Formula  Theory  Remark  Activation barrier from the adsorbed reactant [eV]
dissociation of adsorbed AlHF into adsorbed AlF and H on the Al/Co-terminated CoAl(110) surface  optB88-vdW//rev-vdW-DF2  the same calculation in rev-vdW-DF2 missed its lab check  0.02
CH$_3$N(CH$_2$)CH$_3$* → CH$_3$N(CH)CH$_3$* + H* step on the Ni-terminated δ-Ni$_2$Si(100) slab (axes b < a < c)  r2SCAN+rVV10//rev-vdW-DF2  the same calculation in rev-vdW-DF2 missed its lab check  0.80